fcc Cu(111) / melt-quenched W2N (≈ 10 Å) / fcc Cu(111) trilayer, the lowest in energy of 3 small samples, listed from the bottom up, close-packed rows parallel, the two leads twinned by r2SCAN meta-GGA (remark: a learned potential made the glass) -> net sheet charge density of the lower Cu (Bader partitioning) -1.2 e/nm², W2N net Bader charge per unit interface area 2.4 e/nm², upper copper net Bader charge per unit area -1.3 e/nm²
fcc Cu(111) / 4 atomic planes of fcc Al(111) / fcc Cu(111) junction, listed from the bottom up, matched at 9:7:9 surface cells, strained by up to 1%, each crystal's close-packed rows turned from the last one's by 19° then 19°, the two leads aligned by r2SCAN meta-GGA (remark: an idealized interface) -> net sheet charge density of the lower Cu (Bader partitioning) -6.5 e/nm², net areal charge of the Al from Bader (QTAIM) partitioning 13.0 e/nm², upper copper net Bader charge per unit area -6.5 e/nm²
interface between fcc Cu(111) and CsCl-type RuSi(110), listed from the bottom up, matched at 20:9 surface cells, strained by up to 1.1%, each crystal's close-packed rows turned from the last one's by 14° by r2SCAN meta-GGA (remark: an idealized interface) -> net sheet charge density of the lower Cu (Bader partitioning) -0.2 e/nm², net Bader charge per unit area of the upper RuSi 0.2 e/nm²
fcc Cu (bottom) / fcc Rh (top) interface on (111) planes, listed from the bottom up, matched at 16:13 surface cells, strained by up to 2.2%, each crystal's close-packed rows turned from the last one's by 14° by r2SCAN meta-GGA (remark: an idealized interface) -> net sheet charge density of the lower Cu (Bader partitioning) 1.1 e/nm², upper rhodium net Bader charge per unit area -1.1 e/nm²
fcc Cu(001)/hcp Ru(10-10) interface, listed from the bottom up, matched at 11:6 surface cells, strained by up to 1.8%, each crystal's close-packed rows turned from the last one's by 18° by r2SCAN meta-GGA (remark: an idealized interface) -> net sheet charge density of the lower Cu (Bader partitioning) 0.4 e/nm², upper ruthenium net Bader charge per unit area -0.4 e/nm²
the fcc Cu(111) / Ti-terminated C49 TiSi2(010) junction, listed from the bottom up, matched at 16:7 surface cells, strained by up to 0.5%, close-packed rows parallel by r2SCAN meta-GGA (remark: an idealized interface) -> net sheet charge density of the lower Cu (Bader partitioning) -2.6 e/nm², net Bader charge per unit area of the upper TiSi2 2.6 e/nm²
fcc Cu(001) / Ru-terminated CsCl-type RuAl(001) junction, listed from the bottom up, matched at 13:10 surface cells, strained by up to 1.7%, each crystal's close-packed rows turned from the last one's by 15° by r2SCAN meta-GGA (remark: an idealized interface; a layer is distorted or partly rebuilt; a lower structure may exist) -> net sheet charge density of the lower Cu (Bader partitioning) -0.3 e/nm², net Bader charge per unit area of the upper RuAl 0.3 e/nm²
the fcc Cu(111) / 4 atomic planes of rock-salt HfN(001) / fcc Cu(111) junction, listed from the bottom up, matched at 15:8:15 surface cells, strained by up to 1.8%, close-packed rows parallel, the two leads aligned by r2SCAN meta-GGA (remark: an idealized interface) -> net sheet charge density of the lower Cu (Bader partitioning) -3.0 e/nm², HfN net Bader charge per unit interface area 6.0 e/nm², upper copper net Bader charge per unit area -3.0 e/nm²
interface between fcc Cu(111) and CsCl-type NiAl(110), listed from the bottom up, matched at 20:9 surface cells, strained by up to 2%, each crystal's close-packed rows turned from the last one's by 14° by r2SCAN meta-GGA (remark: an idealized interface) -> net sheet charge density of the lower Cu (Bader partitioning) -3.3 e/nm², net Bader charge per unit area of the upper NiAl 3.3 e/nm²
the fcc Cu(111) / 15 atomic planes of Ta-terminated rock-salt TaN(111) / fcc Cu(111) junction, listed from the bottom up, matched at 13:9:13 surface cells, strained by up to 1.5%, each crystal's close-packed rows turned from the last one's by 14° then 14°, the two leads twinned by r2SCAN meta-GGA (remark: an idealized interface) -> net sheet charge density of the lower Cu (Bader partitioning) -5.0 e/nm², TaN net Bader charge per unit interface area 10.0 e/nm², upper copper net Bader charge per unit area -5.0 e/nm²
the fcc Cu(111) / about 10 Å of melt-quenched W5Si3 / fcc Cu(111) junction, the lowest in energy of 3 small samples, listed from the bottom up, close-packed rows parallel, the two leads twinned by r2SCAN meta-GGA (remark: a learned potential made the glass) -> net sheet charge density of the lower Cu (Bader partitioning) -1.1 e/nm², W5Si3 net Bader charge per unit interface area 2.5 e/nm², upper copper net Bader charge per unit area -1.3 e/nm²
the fcc Cu(111) / fluorite PtAl2(110) junction, listed from the bottom up, matched at 14:3 surface cells, strained by up to 2.4%, each crystal's close-packed rows turned from the last one's by 4° by r2SCAN meta-GGA (remark: an idealized interface) -> net sheet charge density of the lower Cu (Bader partitioning) -2.9 e/nm², net Bader charge per unit area of the upper PtAl2 2.9 e/nm²